Computed values

| Compound | Symmetry | System | Functional | Upper cut-off frequency enclosing 50% of the integrated spectral thermal conductivity κ(ω) [cm^-1] | Upper cut-off frequency enclosing 90% of the integrated spectral thermal conductivity κ(ω) [cm^-1] |
|---|---|---|---|---|---|
| ScK<sub>3</sub>Sb<sub>2</sub>O<sub>6</sub> | P-3m1 | temp. 300 K | DFT-r2SCAN | 64 | 177 |
| MnRhTiSe4 | Cm | at 600 K | DFT-r2SCAN | 48 | 112 |
| UMgBa<sub>3</sub>S<sub>6</sub> | R-3c | temp. 300 K | r2SCAN+rVV10 | 35 | 93 |
| SnBaTeO<sub>6</sub> | P312 | temp. 600 K | DFT-r2SCAN | 62 | 233 |
| Rb2LiCoH6 | P-3m1 | at 300 K | DFT-r2SCAN | 60 | 199 |
| Al<sub>3</sub>Pt<sub>2</sub> | P-3m1 | temp. 600 K | DFT-r2SCAN | 56 | 111 |
| MnIrS3 | R-3 | at 600 K | DFT-r2SCAN | 47 | 123 |
| Li3PS4 | Pmn21 | at 300 K | DFT-r2SCAN | 48 | 124 |